First-principles data

1. monoclinic BaSrH₃Br (C2/m): PBEsol bulk elastic modulus 36 GPa
2. tetragonal ordered Ba₁.₅Ca₀.₅Mg (P4/mmm): PET-OMAD-S (machine-learned potential) bulk elastic modulus 14 GPa
3. cubic ordered CsCd₀.₅Zn₀.₅F₃ (Fm3̄m): PET-MAD-S 1.6 (machine-learned potential) bulk elastic modulus 69 GPa
4. CaNi3ZnAl (P2/m): MACE-MPA-0 (machine-learned potential) bulk elastic modulus 95 GPa
5. trigonal Sr₂LaFeRu₂O₉ (P3̄m1): PBEsol bulk elastic modulus 184 GPa
6. β-ZrSi (Cmcm): PET-OMAD-S (machine-learned potential) bulk elastic modulus 133 GPa
7. monoclinic BaZrSi₂O₇ (C2): PBEsol bulk elastic modulus 129 GPa
8. BaSn2N2 (R-3m): rev-vdW-DF2 bulk elastic modulus 51 GPa
9. RbNaLiP (R3m): PBEsol bulk elastic modulus 17 GPa
10. rhombohedral CdHgBe₅S₇ (R3m): PBEsol bulk elastic modulus 81 GPa
11. cubic Rh₂AgSn (Fm3̄m): PBEsol bulk elastic modulus 192 GPa
12. cubic LiMgPtP (F4̄3m): PET-MAD-S 1.6 (machine-learned potential) bulk elastic modulus 92 GPa
13. trigonal CrZrWN₃ (P3m1): PBEsol bulk elastic modulus 318 GPa
14. monoclinic Th₃Te₃H₃IBr₂ (Cm): HSE06+D3(BJ) bulk elastic modulus 38 GPa
15. Ta2VMo (Fm-3m): BEEF-vdW bulk elastic modulus 207 GPa
16. hcp Ca: PET-OMAD-S (machine-learned potential) bulk elastic modulus 18 GPa [measured: Ca (fcc, Fm-3m): bulk modulus = 17.2 GPa (298 K, annealed)]
17. Cs2K3NaH4Br2 (Amm2): PET-MAD-S 1.6+D3(BJ) (machine-learned potential) bulk elastic modulus 12 GPa
18. cubic Au₂As (Fm3̄m): r²SCAN bulk elastic modulus 105 GPa
19. trigonal KInMoWO₈ (P3m1): PET-OMat-S (machine-learned potential) bulk elastic modulus 31 GPa
20. rhombohedral Zn₆SeTe₅ (R3): PBEsol bulk elastic modulus 52 GPa
21. Sc2YN3 (P21/m): PBEsol bulk elastic modulus 193 GPa
22. hexagonal YScB₄ (P6/mmm): PET-OMat-S (machine-learned potential) bulk elastic modulus 158 GPa
23. CaYCu2Ge2 (P-3m1): SG4 bulk elastic modulus 75 GPa
24. Ba2Mg3Ag (R-3m): PBEsol bulk elastic modulus 26 GPa
25. tetragonal PbGaAlS₄ (P4/nbm): PBEsol bulk elastic modulus 43 GPa
26. orthorhombic YAgTiS₄ (Imma): PBEsol bulk elastic modulus 74 GPa
27. monoclinic CaRu₂S₅O (Cm): r²SCAN bulk elastic modulus 85 GPa
28. orthorhombic BiSc₂AlN₄ (Pmmm): SevenNet-0 (machine-learned potential) bulk elastic modulus 216 GPa
29. trigonal TaTiSi₂C₄ (P3m1): PBEsol bulk elastic modulus 200 GPa
30. tetragonal RbMgAgTe₂ (I4̄m2): LDA bulk elastic modulus 28 GPa
31. Ti4MoS5Se5 (P3m1): rVV10 bulk elastic modulus 42 GPa
32. trigonal ordered Ga₀.₁₂₅Al₀.₈₇₅Sb (P3m1): PET-OMAD-S (machine-learned potential) bulk elastic modulus 51 GPa